formula; symmetry; method; result
tetragonal BaMg2In2; P4/mmm; r²SCAN; "mean atoms-in-molecules (AIM) charge on Ba 1.22 e; mean atoms-in-molecules (AIM) charge on Mg 1.21 e; mean atoms-in-molecules (AIM) charge on In -1.82 e"
triclinic Ba2Sn8Sb; P-1; r²SCAN; "mean atoms-in-molecules (AIM) charge on Ba 1.19 e; mean atoms-in-molecules (AIM) charge on Sn -0.24 e; mean atoms-in-molecules (AIM) charge on Sb -0.45 e"